First-principles data

MACE-MPA-0 (machine-learned potential) gives WCo2Al (P4/mmm) an E$_f$ of -0.30 eV per atom.
PET-OMAD-S (machine-learned potential) predicts that LiAgIn$_2$S$_4$ (I$\bar{4}$) has an E$_f$ of -0.69 eV per atom.
PBE+D3 gives Cd$_5$SnS$_2$Se$_4$ (P3m1) an E$_f$ of -0.58 eV per atom.
PBEsol predicts that PbSn$_3$S$_8$ (Cmmm) has an E$_f$ of -0.15 eV per atom.
PBE+D3(BJ) predicts that ZnSnO$_2$ (Imma) has an E$_f$ of -1.18 eV per atom.
r2SCAN predicts that MnFeCoSn (F-43m) (remark: doubtful: it includes the strain energy of another functional's geometry) has an E$_f$ of 0.08 eV per atom.
SevenNet-l3i5+D3(BJ) (machine-learned potential) predicts that Ga6SeS5 (Cm) has an E$_f$ of -0.70 eV per atom.
PBE+D3(BJ)+SOC gives Mg$_2$Bi (P$\bar{6}$m2) (remark: doubtful: it includes the strain energy of another functional's geometry) an E$_f$ of 0.01 eV per atom.
r2SCAN predicts that YBiV$_2$O$_8$ (I$\bar{4}$) (remark: doubtful: it includes the strain energy of another functional's geometry) has an E$_f$ of -2.71 eV per atom.
PBEsol predicts that Ni$_3$Cu$_3$Sn$_2$ (Pmm2) has an E$_f$ of -0.13 eV per atom.
r2SCAN predicts that Ti3S4Se2 (P-3m1) (remark: doubtful: it includes the strain energy of another functional's geometry) has an E$_f$ of -1.45 eV per atom.
PBEsol gives a two-dimensional structure of ordered Sb$_2$S$_{0.5}$Se$_{2.5}$ an E$_f$ of -0.24 eV per atom.
SevenNet-l3i5 (machine-learned potential) gives ordered SrZr$_{0.5}$Ti$_{0.5}$O$_3$ (P4mm) an E$_f$ of -3.15 eV per atom.
SevenNet-l3i5 (machine-learned potential) predicts that ordered In$_{0.5}$Al$_{0.5}$P$_{0.5}$Sb$_{0.5}$ (P$\bar{4}$m2) has an E$_f$ of -0.23 eV per atom.
PET-OMAD-S (machine-learned potential) gives Ti$_2$TaAl$_5$ (Pmm2) an E$_f$ of -0.35 eV per atom.
PET-OMat-S (machine-learned potential) predicts that ordered ReMoS$_{3.5}$Se$_{0.5}$ (P3m1) (remark: doubtful: it includes the strain energy of another functional's geometry) has an E$_f$ of -0.54 eV per atom.